intermetallic Li₂Ni₁₃Au₅ in C2/m, pair in the middle configuration / HSE12s (remark: doubtful: it includes the strain energy of another functional's geometry) / defect–defect interaction energy (negative if attractive) 3.698 eV